Simulation summary

Crystal, Case, Method, Remark, Result
H atom in an interstitial position near the boundary between monoclinic ZrO2(001) and amorphous SiO2, "1.5 Å from interface 1 in a-SiO2, bonded to 1 O for q = +1 and to 1 Si for q = -1", DFT-HSE06, "one site in one model; the H stays a proton, with its electrons on the stack's own atoms", "M_tot (spin) for charge state 0 1 μB; nearest-neighbour distance of the H atom (H–O), q = 0 0.961 angstrom; intrinsic atomic orbital charge, H atom, q = 0 0.44 e; largest Hirshfeld-projected spin on any one atom, an Zr atom, charge state 0 0.35 μB"
Zn substituting for Hf near the a-HfO2/a-InGa3Zn2O8 interface, "2.5 Å deep in the a-HfO2 layer measured from interface 2, bonded to 6 O", DFT-HSE06, one site in one model, "M_tot (spin) for charge state -1 1 μB; nearest-neighbour distance of the Zn atom (Zn–O), q = -1 1.919 angstrom; intrinsic atomic orbital charge, Zn atom, q = -1 1.52 e; largest Hirshfeld-projected spin on any one atom, an O atom, charge state -1 0.80 μB"
"an As dangling bond (backed by one Al, one Ga and one In) with added OH near the interface of Al2O3 on As-terminated In0.5Ga0.5As(001)", "1.1 Å into the In0.5Ga0.5As from interface 1, the upper As-terminated (001) face of In0.5Ga0.5As against Al2O3", DFT-HSE06, one site in one model; the passivant doesn't stay bonded at the defect; the defect moves or rebonds away from this site, M_tot (spin) for charge state 0 0.00 μB
regular As-As bond with added NH near the interface of Al2O3 on As-terminated GaAs(001), "1.0 Å deep in GaAs, interface 1, top As-terminated GaAs(001)/Al2O3 interface", DFT-HSE06, one site in one model; the passivant doesn't stay bonded at the defect, "M_tot (spin) for charge state -1 1 μB; largest Hirshfeld-projected spin on any one atom, an As atom, charge state -1 0.37 μB"